Simulation summary

Compound & Symmetry & Theory & Remark & Formation energy per atom [eV atom⁻¹] \\
\hline
Cu$_3$AsTe$_4$ & I-42m, #121 & PBEsol & - & -0.01 \\
VFeCoNi & Pmmm, #47 & PBEsol & doubtful & -0.21 \\
Cu3Co5 & Pmm2 & r2SCAN & doubtful: it includes the strain energy of another functional's geometry & 0.12 \\
ordered IrAl$_{0.5}$In$_{0.5}$ & P-3m1, #164 & PBEsol & - & -0.44 \\